Calculations on the indium chromium fluoride InCrF4 (C2/c) with r2SCAN+U yield an electron effective mass of 1.90 m₀.
Calculations on the calcium rhodium gallium germanide Ca2Rh4GaGe3 (P-4m2) with r2SCAN yield an imaginary part of the interband dielectric function at 0.5 eV of 87, an imaginary part of the interband dielectric function at 0.75 eV of 57, an imaginary part of the interband dielectric function at 1 eV of 35, an imaginary part of the interband dielectric function at 1.25 eV of 30, an imaginary part of the interband dielectric function at 1.5 eV of 20 and an imaginary part of the interband dielectric function at 2 eV of 14.